{"compound": "ThTaN3", "space_group": "R3c", "method": "DFT-r2SCAN", "magnetic moment [μB per atom]": 0.00}
{"compound": "copper aluminum disulfide (CuAlS2)", "space_group": "R3m", "method": "HSE06+D3", "magnetic moment [μB per atom]": 0.00}
{"compound": "CsFeF4", "space_group": "P4/mmm", "method": "DFT-r2SCAN", "magnetic moment [μB per atom]": 0.00}
{"compound": "O1-lithium titanium disulfide", "method": "DFT-PBE", "magnetic moment [μB per atom]": 0.00}